Simulation summary

Task: estimate the r2SCAN result for the (11-20) surface of In2GaSb3 (P3m1) (6.8 Å thick layer) (remark: doubtful: it includes the strain energy of another functional's geometry).
Answer: surface energy per unit area 0.48 J m⁻²

Q: What does PBE give for the (100) surface of θ-alumina (17.4 Å thick layer)?
A: The surface energy per unit area is 0.61 J m⁻².
As measured, Al2O3 (phase not stated) has a mean surface energy of 0.905 J/m² (face).

Task: estimate the PBEsol result for the (001) surface of α-cristobalite GeO2 (P41212) (7.2 Å film).
Answer: surface energy per unit area 1.54 J m⁻²

Task: estimate the PET-MAD-S 1.6 (machine-learned potential) result for the (110) surface of ordered Hf0.5Zr0.5O2 (I41/a) (7.1 Å thick layer).
Answer: surface energy per unit area 1.23 J m⁻²

Task: estimate the LDA result for the (010) surface of orthorhombic platinum silicide (Pnma) (5.4 Å thick layer).
Answer: surface energy per unit area 1.79 J m⁻²

Q: What does revPBE give for the (11-20) surface of wurtzite GaP (P63mc) (7.8 Å film)?
A: The surface energy per unit area is 0.54 J m⁻².
When GaP (zinc-blende, F-43m) is measured, the surface energy is 1.9 J/m² ((110) face).

Task: estimate the PBEsol result for the (010) surface of PdNiSi2 (Pmc21) (11.7 Å thick layer).
Answer: surface energy per unit area 2.04 J m⁻²

Q: What does PET-OMAD-S (machine-learned potential) give for the (010) surface of ordered Ge0.5SiSn0.5C (Cm) (5.2 Å thick layer)?
A: The surface energy per unit area is 1.46 J m⁻².

Task: estimate the PBE result for the (0001) surface of beta-germanium nitride (6.2 Å thick layer) (remark: doubtful: it includes the strain energy of another functional's geometry).
Answer: surface energy per unit area 1.87 J m⁻²

Q: What does PET-MAD-S 1.6 (machine-learned potential) give for the (110) surface of chalcopyrite silver indium telluride (4.6 Å thick layer)?
A: The surface energy per unit area is 0.25 J m⁻².

Q: What does PBEsol give for the (10-10) surface of 2H-zinc sulfide (6.6 Å thick layer)?
A: The surface energy per unit area is 0.46 J m⁻².

Task: estimate the PBEsol result for the (010) surface of WPtNi (Imm2) (3.8 Å film).
Answer: surface energy per unit area 3.21 J m⁻²

Task: estimate the PBEsol result for the (010) surface of AuCuSn2 (Pnnm) (14.6 Å film).
Answer: surface energy per unit area 0.78 J m⁻²

Q: What does CHGNet 0.3.0 (machine-learned potential) give for the (110) surface of B2 iron monoaluminide (8.3 Å thick layer)?
A: The surface energy per unit area is 1.24 J m⁻².

Task: estimate the PET-MAD-S 1.6 (machine-learned potential) result for the (010) surface of W3Ge2Si4 (C2/m) (4.6 Å thick layer).
Answer: surface energy per unit area 1.99 J m⁻²

Task: estimate the SevenNet-0+D3(BJ) (machine-learned potential) result for the (010) surface of HfSnO4 (Cmmm) (6.8 Å thick layer).
Answer: surface energy per unit area 1.21 J m⁻²